formula, functional, remark, "log10(kf/s⁻¹) at 200 °C, per site at unit coverages", "log10(kf/s⁻¹) at 300 °C, per site at unit coverages", "log10(kf/s⁻¹) at 400 °C, per site at unit coverages", "log10 of the reverse rate coefficient in s⁻¹ per surface site at 300 °C, for unit coverages of the reacting species"
reaction Ti(N(CH3)2)4* + H* → Ti(N(CH3)2)3* + HN(CH3)2* on Si/Ti-terminated C54-TiSi2(131) (axes a < b < c), harmonic transition-state theory on rev-vdW-DF2, "this method missed its lab check on barriers; only an estimate, as no saddle converged", 6.1, 7.7, 8.8, -9.8